## the aqueous equilibrium [Hf(OH)4(H2O)2] + C2H4O2 ⇌ [Hf(C2H3O2)(OH)3(H2O)2] + H2O, ligand, in any protonation state: acetate
PBE0-D3(BJ)/SMD//B3LYP-D4 with no outer waters results
remark: not checked against measurements, and ωB97M-V/SMD's mean absolute error on binding constants is 8.1 log units
decadic logarithm of K_eq at 25 °C: 6.0

## gallium(III) nitride (GaN), calcium substitutional on gallium, defects of charge -1 at 1 × 10²⁰ cm⁻³, no scattering by free electrons or holes
PBEsol (partly with r2SCAN force constants) + T-matrix and Boltzmann transport results
remark: the same calculation in r2SCAN missed its lab check on dopants that give free carriers
mean phonon-defect scattering rate τ⁻¹ at 1 THz from the mass perturbation V_M alone: 0.0086 ns⁻¹
mean phonon-defect scattering rate τ⁻¹ at 1.5 THz from the mass perturbation V_M alone: 0.044 ns⁻¹
mean phonon-defect scattering rate τ⁻¹ at 2 THz from the mass perturbation V_M alone: 0.14 ns⁻¹
mean phonon-defect scattering rate τ⁻¹ at 3 THz from the mass perturbation V_M alone: 0.75 ns⁻¹
mean phonon-defect scattering rate τ⁻¹ at 4 THz from the mass perturbation V_M alone: 3.3 ns⁻¹
mean phonon-defect scattering rate τ⁻¹ at 6 THz from the mass perturbation V_M alone: 25 ns⁻¹

## AlN(0001) with 0.75 ML NH₂ and 0.25 ML NH₃ on the top-layer Al atoms, band of the antisymmetric N-H stretch of weakly hydrogen-bonded NH2 bonded to Al (6 modes per cell), in-plane cell area of 1.0 nm²
r2SCAN+rVV10 results
remark: the slab has an unscreened polarization field; rough for a hydrogen-bonded group
anharmonicity-corrected wavenumber (Morse model): 3419 1/cm

## gas-phase dissociative ionization e⁻ + Ru(EtCp)Et → RuEt⁺ (rearranged) + EtCp + 2 e⁻
PBE0-D3(BJ)//ωB97X-D3(BJ) results
remark: not checked against measurements
reaction threshold energy from thermochemistry at 0 K: 10.78 eV

## amorphous GaZnO_x (Ga/Zn = 2/1), Ga atom (neighbours O at 1.83, 1.83, 1.84 and 1.88 Å; nearest metal Zn at 2.84 Å; 1.45 Å from the defect) at an O vacancy (charge +1; the missing O was bonded to 3 Ga; nearest metals Ga at 1.5 Å, Ga at 2.2 Å, Ga at 2.6 Å, Zn at 3.3 Å and Ga at 3.3 Å)
r2SCAN results
remark: not checked against measurements; a learned potential made the glass; this method's Ga and In couplings were 30 to 70% too small in two measured radicals; the isotropic part lacks core polarization; this form is never the stable one in HSE06
⁶⁹Ga Fermi-contact hyperfine constant: 49.3 MHz
⁶⁹Ga hyperfine tensor principal component with the smallest absolute value: 44.9 MHz
principal value of A(⁶⁹Ga) with the second-largest magnitude: 45.6 MHz
principal ⁶⁹Ga HFCC (largest in magnitude): 57.4 MHz

## hydroxyl-covered monoclinic HfO₂(-111) with OH densities of 2.3 nm⁻² (terminal) and 2.3 nm⁻² (bridging), O atom (in C6H18HfN3O3; bonded to C, O and Hf) of the adsorbed product of the step O-Hf(NMe2)3* + O3 → O-Hf(NMe2)2(NMeCH2-OOOH)* (earlier: Hf(NMe2)4 binds at O-H and loses NMe2 as HNMe2), at a coverage of 0.76/nm²
PBEsol ΔSCF on r2SCAN+rVV10 geometries results
remark: not checked against measurements; the product may have lower forms; less sure, as electrons probably drifted into a level that the hole pulls down
O 1s core-level shift with respect to O bound to another O in gaseous O₃: -3.42 eV

## As substituting for one Al atom in the outermost atomic layer of Al-terminated θ-CuAl₂(001)
RPBE on rescaled rev-vdW-DF2 geometries results
remark: the same calculation in rev-vdW-DF2 missed its lab check on pure metals
substitution energy E_sub with AsH₃ gas minus 3/2 H₂ as the As reservoir and solid Al as the Al reservoir: -0.64 eV
segregation energy relative to the equivalent site 4.7 Å below the surface (negative if this site is favored): -0.86 eV

## m-Hf₀.₅Zr₀.₅O₂ (111) slab in vacuum (P21/c, 5 cation layers), alternating Hf/Zr layers, coverage of 3 NH₃ per 49 Å² surface cell on each side
PBEsol on r2SCAN+rVV10 geometries results
remark: not checked against measurements
surface energy γ (mean of both faces, relative to the crystal and free NH3 at 0 K): 0.36 J/m^2
energy with respect to the bulk monoclinic (P21/c) phase and isolated NH₃ at 0 K: 111.1 meV per cation
binding energy per adsorbed NH₃ relative to the pristine film (negative for favorable binding): -0.995 eV

## MoP in P-6m2, free-standing 3.02 nm thick (0001) film, 19 atomic layers, both faces Mo-terminated, 300 K, current along [11-20]
PBEsol + non-self-consistent spin-orbit coupling on rescaled r2SCAN geometries results
remark: not checked against measurements
width-normalised ballistic conductance for a chemical potential shift of -0.2 eV: 23.0 G₀/nm
width-normalised ballistic conductance for a chemical potential shift of -0.1 eV: 24.3 G₀/nm
width-normalised ballistic conductance for a chemical potential shift of +0.1 eV: 21.7 G₀/nm
width-normalised ballistic conductance for a chemical potential shift of +0.2 eV: 21.0 G₀/nm

## a-SiOCN containing 11 at.% H (Si₄₀O₄₀N₁₈C₁₀H₁₄ cell), one Xe atom, guest in the most stable position of one cell, its centre 2.91 Å from the nearest atom of the empty glass, nearest guest–host pair Xe–H at 2.91 Å
rev-vdW-DF2 on r2SCAN+rVV10 geometries results
remark: not checked against measurements; the glass is a bond-switching model
insertion energy (from the gas phase, negative when bound): -0.38 eV

## zinc-blende GaAs in F-43m, Al on Ga's site, neutral, 1e20 defects/cm³
HSE06 (partly with r2SCAN force constants) + T-matrix and Boltzmann transport results
remark: the same calculation in r2SCAN missed its lab check
κ_lat at room temperature with boundary scattering (L = 20 nm): 6.84 W/mK
κ_lat at room temperature with boundary scattering (L = 100 nm): 15.0 W/mK
κ_lat at room temperature with boundary scattering (L = 1000 nm): 28.3 W/mK

## HCHO(ads) → CH₂(ads) + O(ads) on Al-terminated γ-TiAl(110)
harmonic transition-state theory on optB88-vdW//rev-vdW-DF2 results
remark: the same calculation in rev-vdW-DF2 missed its lab check on barriers; a structure isn't fully relaxed
log10 of the rate constant of the forward reaction in s⁻¹ at 200 °C: 7.9
log10 of the rate constant of the forward reaction in s⁻¹ at 300 °C: 8.9
log10 of the rate constant of the forward reaction in s⁻¹ at 400 °C: 9.7
log10 k_b (s⁻¹ per site, unit coverages) at 300 °C: -7.4
log10 of the reactive sticking coefficient at 300 °C: 0.0

## Li5Ni3N3 in P-62m, r2SCAN structure
r2SCAN + Boltzmann transport with a constant relaxation time results
remark: this method missed its lab check on Hall coefficients for a constant mean free path; a component's sign depends on the scattering that is assumed; so anisotropic that a polycrystal's value can lie far from the mean; numerically unsure, as it hardly conducts in one direction
low-field Hall coefficient R_0 for H ∥ a at T = 295 K: -0.542 ×10⁻¹⁰ m³/C
weak-field ordinary Hall constant at 295 K for a c-axis field (positive if hole-like): -18.8 ×10⁻¹⁰ m³/C
orientation-averaged normal Hall coefficient at 295 K (low field, negative for n-type conduction): -6.63 ×10⁻¹⁰ m³/C

## a-InGaZnO₄ model prepared by cooling at 270 K/ps, Ga atom (bonded to 4 O; 3.45 Å from the defect) at interstitial H (charge -1; as a hydroxyl; nearest metals Zn at 2.4 Å, Zn at 2.4 Å, In at 2.5 Å, Ga at 2.6 Å and In at 2.6 Å)
HSE06 on r2SCAN geometries results
remark: such values missed their lab check; a learned potential made the glass; metals trap two of the electrons, and in HSE06 such forms are almost never as stable as charge +1
⁷¹Ga NMR quadrupolar coupling parameter C_Q: 13.4 MHz

## 2H-tungsten disulphide, nitrogen substitutional on sulfur adjacent to an interstitial hydrogen atom, 2H polytype, at the measured lattice, charge 0, atom: W with 1 N at 2.10 Å and 5 S at 2.40 to 2.41 Å, 2.1 Å from the defect
PBEsol ΔSCF on r2SCAN geometries results
remark: such values missed their lab check, which had only other elements
W 4f core-electron binding energy shift (ΔCEBE) relative to the pristine lattice: 0.06 eV

## pristine W(100), one impact of a neutral 25 eV He atom, θ = 0° from the surface normal, impact parameter b = 0.46 Å (W, top layer) and 1.80 Å (W, depth 1.5 Å), T_slab = 0 K, depth = 0 at the topmost host atom, negative above
r2SCAN molecular dynamics results
remark: one trajectory, not a mean
potential energy change at 13 fs: 1.24 eV
potential energy change at 16.9 fs: 0.51 eV
potential energy change at 20.8 fs: 0.24 eV
potential energy change at 22.7 fs: 0.23 eV
potential energy change at 26.6 fs: 0.29 eV
potential energy change at 72.3 fs: 0.95 eV

## a-C:H with a hydrogen content of 36 at.% (simulation cell C₉₆H₅₄), one NH3 molecule, transition state at the bottleneck of one cell, ring of 26 C atoms, centered 1.48 Å from the nearest atom of the unperturbed glass, shortest contact N–H 1.78 Å
r2SCAN+rVV10 results
remark: the glass is a bond-switching model; for the intact gas, which may also react with the glass
harmonic wavenumber ν̃ of the 7th highest guest mode in a rigid glass matrix: 610 1/cm
harmonic wavenumber ν̃ of the 8th highest guest mode in a rigid glass matrix: 530 1/cm
harmonic wavenumber ν̃ of the 9th highest guest mode in a rigid glass matrix: 520 1/cm
harmonic wavenumber ν̃ of the 10th highest guest mode in a rigid glass matrix: 450 1/cm
harmonic wavenumber ν̃ of the 11th highest guest mode in a rigid glass matrix: 310 1/cm

## gaseous GeH2Br2, name: dibromogermane
CCSD(T)//ωB97X-D3(BJ) results
ionization energy without geometry relaxation: 10.68 eV

## tetragonal (P42/nmc) Hf₀.₅Zr₀.₅O₂ doped with 6.25 at.% Si (cation basis), polar-phase (111) in-plane lattice, ε_∥ = +1%, this phase in its lowest-energy epitaxial orientation, single quasirandom Hf₁₅Zr₁₅Si₂O₆₄ supercell
r2SCAN results
remark: not checked against measurements; the tetragonal cell is distorted, and is tetragonal only on average
theoretical VBM–CBM gap (counting any defect levels): 4.67 eV

## pair of neutral Mg and Ta atoms in vacuum, most stable electronic state found within the spin-unrestricted approach
scalar-relativistic r2SCAN results
expectation value of S² at a separation of 1.2 Å: 8.77
expectation value of S² at a separation of 1.3 Å: 8.77
expectation value of S² at a separation of 1.4 Å: 0.86
expectation value of S² at a separation of 1.5 Å: 0.88
expectation value of S² at a separation of 1.6 Å: 0.90
expectation value of S² at a separation of 1.8 Å: 9.05

## alpha-aluminum oxide in R-3c, nitrogen substitutional on oxygen adjacent to a nitrogen substitutional on oxygen, charge +2, spin 1, about C1 symmetry, nucleus: Al with 5 O at 1.79 to 1.98 Å and 1 N at 2.25 Å, 2.25 Å from the atom with the most spin
PBEsol on HSE06 geometries results
²⁷Al quadrupolar coupling constant: 4.21 MHz
site spin magnetisation (Voronoi-cell integration): 0.029 electrons

## the reaction HBr* → Br* + H* on Si-terminated Mo5Si3(110)
rev-vdW-DF2 results
remark: this method missed its lab check; no saddle was found on the path
E_max(proposed path) − E(adsorbed reactant): 0.00 eV
energy of the highest point on the proposed path relative to the gas-phase reactant: -0.31 eV

## gas-phase reaction MoF5(SH) → MoF5 + SH
PBE0-D3(BJ) results
remark: not checked against measurements
bond dissociation enthalpy (BDE) at 298 K: 128.7 kJ mol⁻¹
ΔrS(298 K, 1 bar): 170 J/(mol K)

## Ge on Sn's site in free-standing monolayer 1T-SnS2
r2SCAN+rVV10 results
remark: such values missed their lab check
charge-state transition level (-2/-1) referenced to the VBM: 2.77 eV
charge-state transition level (-2/-1) under the CBM: -0.81 eV
CTL (-1/-2) w.r.t. vacuum: -4.35 eV
charge-state transition level (0/+2) referenced to the VBM: -0.13 eV
charge-state transition level (0/+2) under the CBM: 2.08 eV
CTL (+2/0) w.r.t. vacuum: -7.24 eV